## KHgBrF2 [P21/m]
r2SCAN+rVV10 results
field gradient Vzz (Hg): -25.5 ×10²¹ V/m²
field gradient's asymmetry (Hg): 0.84

## Au₂Rb₆OBr₂ [C2/m]
r2SCAN+rVV10 results
field gradient Vzz (Au): -2.56 ×10²¹ V/m²
field gradient's asymmetry (Au): 0.03
quadrupole coupling size (Au): 33.9 MHz
highest NQR line (Au): 17.0 MHz

## CeSnOS2 [P4/nmm]
r²SCAN results
field gradient Vzz (Sn): -6.54 ×10²¹ V/m²
field gradient's asymmetry (Sn): 0.00
field gradient Vzz (O): 0.78 ×10²¹ V/m²
field gradient's asymmetry (O): 0.21
quadrupole coupling size (O): 0.485 MHz
highest NQR line (O): 0.144 MHz

## Co3Rh3Pt2 [Pmmm]
r²SCAN results
field gradient Vzz (Pt): -1.93 ×10²¹ V/m²
field gradient's asymmetry (Pt): 0.45

## YSc₂Au intermetallic [Cmcm]
r²SCAN results
field gradient Vzz (Au): 37.8 ×10²¹ V/m²
field gradient's asymmetry (Au): 0.04
quadrupole coupling size (Au): 500 MHz
highest NQR line (Au): 250 MHz

## HgAg₂ICl₃ [Cm]
r2SCAN+rVV10 results
field gradient Vzz (Hg): -35.9 ×10²¹ V/m²
field gradient's asymmetry (Hg): 0.03
quadrupole coupling size (Hg): 336 MHz
highest NQR line (Hg): 168 MHz

## Ti5Rh6Au [Immm]
r²SCAN results
field gradient Vzz (Au): -4.41 ×10²¹ V/m²
field gradient's asymmetry (Au): 0.63
quadrupole coupling size (Au): 58.4 MHz
highest NQR line (Au): 31.0 MHz

## Ce₃Au₂Sb₃ (cerium gold antimonide) [P6₃/mmc]
r2SCAN+rVV10 results
field gradient Vzz (Au): -6.73 ×10²¹ V/m²
field gradient's asymmetry (Au): 0.01
quadrupole coupling size (Au): 89.0 MHz
highest NQR line (Au): 44.5 MHz

## BaCeAuSe3 [Cmcm]
r2SCAN+rVV10 results
field gradient Vzz (Au): -9.60 ×10²¹ V/m²
field gradient's asymmetry (Au): 0.72

## Ba₂AuIn intermetallic [P4/mmm]
r²SCAN results
field gradient Vzz (Au): -4.75 ×10²¹ V/m²
field gradient's asymmetry (Au): 0.00

## Mg₈Pd₂Pt intermetallic [C2/m]
r²SCAN results
field gradient Vzz (Pt): -7.10 ×10²¹ V/m²
field gradient's asymmetry (Pt): 0.33

## ScZrAu intermetallic [Cmcm]
r²SCAN results
field gradient Vzz (Au): 10.3 ×10²¹ V/m²
field gradient's asymmetry (Au): 0.01
quadrupole coupling size (Au): 137 MHz
highest NQR line (Au): 68.4 MHz

## HgZr4(PO4)6 [R-3]
r²SCAN results
field gradient Vzz (Hg): -15.6 ×10²¹ V/m²
field gradient's asymmetry (Hg): 0.00
quadrupole coupling size (Hg): 146 MHz
highest NQR line (Hg): 73.1 MHz

## VRhIr intermetallic [Cmcm]
r²SCAN results
field gradient Vzz (Ir): 6.11 ×10²¹ V/m²
field gradient's asymmetry (Ir): 0.98
quadrupole coupling size (Ir): 121 MHz
highest NQR line (Ir): 69.2 MHz

## Ba₃Au₂Al₂ intermetallic [Immm]
r²SCAN results
field gradient Vzz (Au): -32.5 ×10²¹ V/m²
field gradient's asymmetry (Au): 0.38
quadrupole coupling size (Au): 429 MHz
highest NQR line (Au): 220 MHz

## MgIr₂Si (magnesium iridium silicide) [Cmcm]
r²SCAN results
field gradient Vzz (Ir): 4.24 ×10²¹ V/m²
field gradient's asymmetry (Ir): 0.72

## HgIn2ThI6 [R3]
r2SCAN+rVV10 results
field gradient Vzz (Hg): -1.25 ×10²¹ V/m²
field gradient's asymmetry (Hg): 0.00
quadrupole coupling size (Hg): 11.7 MHz
highest NQR line (Hg): 5.83 MHz

## Sc₂ZrIr intermetallic [Pnma]
r²SCAN results
field gradient Vzz (Ir): 33.2 ×10²¹ V/m²
field gradient's asymmetry (Ir): 0.51
quadrupole coupling size (Ir): 654 MHz
highest NQR line (Ir): 341 MHz

## Ni3IrSb8 [P2/m]
r²SCAN results
field gradient Vzz (Ir): 9.40 ×10²¹ V/m²
field gradient's asymmetry (Ir): 0.15
quadrupole coupling size (Ir): 185 MHz
highest NQR line (Ir): 93.0 MHz

## Pd₆AuBi intermetallic [P4/mmm]
r²SCAN results
field gradient Vzz (Au): -2.00 ×10²¹ V/m²
field gradient's asymmetry (Au): 0.00
quadrupole coupling size (Au): 26.4 MHz
highest NQR line (Au): 13.2 MHz
field gradient Vzz (Bi): -0.23 ×10²¹ V/m²

## Li₂PaSnSe₄ (lithium protactinium tin selenide) [P2/m]
r²SCAN results
field gradient Vzz (Sn): 2.57 ×10²¹ V/m²
field gradient's asymmetry (Sn): 0.31

## BaOsH9 [P63/mmc]
r²SCAN results
field gradient Vzz (Os): -2.20 ×10²¹ V/m²
field gradient's asymmetry (Os): 0.00

## CsCeHg₂Br₈ (cesium cerium mercury bromide) [P1̄]
r2SCAN+rVV10 results
field gradient Vzz (Hg): -34.3 ×10²¹ V/m²
field gradient's asymmetry (Hg): 0.34

## BiAuS2 [P2/c]
r2SCAN+rVV10 results
field gradient Vzz (Au): -49.1 ×10²¹ V/m²
field gradient's asymmetry (Au): 0.19